Within r²SCAN, Be2CuGaS4 (I-42m) is found to have a lowest optical phonon at the zone centre (negative if imaginary) of 125.8 cm⁻¹, a mean electronic relative permittivity of 5.991, a long-wavelength refractive index (mean over directions) of 2.448 and a birefringence (extraordinary less ordinary index) of 0.021.

Bi2O2S (P-3m1) was studied in r²SCAN, where its formation energy equals -1.01 eV/atom.

KNa2Au3SbP (R3m) was studied in HSE06, where its formation energy equals -0.46 eV/atom.

Within r²SCAN, tetragonal KHF2 is found to have a static dielectric constant of 6.1.

Within MACE-MPA-0 (machine-learned potential), Ti4TaMo3Al2 (P4mm) is found to have an elastic constant C44 of 38.53 GPa, a Poisson's ratio (Hill average) of 0.341, a longitudinal speed of sound in a polycrystal of 5.432 km/s, a transverse speed of sound in a polycrystal of 2.667 km/s and an elastic Debye temperature of 351.1 K.

SrAg2SeTe (P3m1) was studied in PBEsol, where its volume equals 25.9 Å³/atom.

TaNi5 (Cmmm) was studied in PET-OMat-S (machine-learned potential) (remark: without LO-TO splitting), where its highest zone-center phonon equals 265 cm-1.

Hf3Rh (Fm-3m) was studied in r²SCAN (remark: doubtful: two programs disagree under PBEsol), where its electron-phonon coupling constant λ equals 1.227.

Within PBEsol, Au2Cu2SnSb (R3m) is found to have a resistivity times mean free path, ρλ (along c) of 20.91 10⁻¹⁶ Ω m².

Within PBEsol, AgCuCdGeS4 (I-4) is found to have a hole mass (harmonic mean over directions) of 0.196 m_e, a shear modulus (Hill average) of 22.98 GPa, a Young's modulus (Hill average) of 62.42 GPa, an elastic constant C11 of 94.51 GPa and an elastic constant C12 of 66.83 GPa.

Cd4SSeTe2 (P-42m) (+2.25% shear strain between [001] and [100]) was studied in HSE06, where its calculated smallest direct gap equals 1.310 eV, its energy relative to the unstrained cell equals 1.053 meV/atom and its shear stress equals 0.483 GPa.

BiSbIn2O6 (Pmn2_1) (+2% axial strain along [001] at fixed cross-section) was studied in PBEsol, where its lowest optical phonon at the zone centre (negative if imaginary) equals 66.20 cm⁻¹, its mean electronic relative permittivity equals 6.387 and its long-wavelength refractive index (mean over directions) equals 2.527.

Within MGGAC, Cu4Ni2Sn3Sb3 (R32) ((11-20) biaxial strain, ε = +1%) is found to have a calculated band gap of 0.00 eV.

TiOsTl2 (F-43m) was studied in BEEF-vdW, where its volume equals 20.0 Å³/atom.

Ba2Sr4ZrO8 (I4/mmm) was studied in SOGGA (remark: doubtful: it includes the strain energy of another functional's geometry), where its energy of mixing from Sr6ZrO8 and Ba6ZrO8 in the Fm-3m structure equals 29.09 meV/atom.

GaAl2B2N5 (Cm) (shear strain of +5.4% between the [001] and [010] directions) was studied in HSE06, where its lowest optical phonon at the zone centre (negative if imaginary) equals 181.0 cm⁻¹.